When a (0001) slab of LiGaSi5As6 (space group P31m) is calculated with r2SCAN, the surface energy σ is 0.16 J m⁻².
When a (100) slab of Ti2VTc (space group Fm-3m) is calculated with r2SCAN, the surface energy σ is 2.51 J m⁻².
When a (211) slab of dry ice (CO2) is calculated with r2SCAN+rVV10, the surface energy σ is 0.15 J m⁻².
We ran r2SCAN on a (100) slab of Sc3CdN (space group Pm-3m) and found that its surface energy σ is 1.50 J m⁻².
When the (211) surface of FeAl4N5 (space group I-4) is calculated with r2SCAN (remark: may be polar), the surface energy σ is 2.95 J m⁻².
When a (131) slab of LiY2AlB8 (space group Amm2) is calculated with PBEsol, the surface energy σ is 2.15 J m⁻².
We ran r2SCAN+rVV10 on a (102) slab of V3SbO10 (space group P4/n) and found that its surface energy σ is 0.61 J m⁻².
When a (100) slab of Ca2LaTaO6 (space group P2_1) is calculated with r2SCAN, the surface energy σ is 1.16 J m⁻².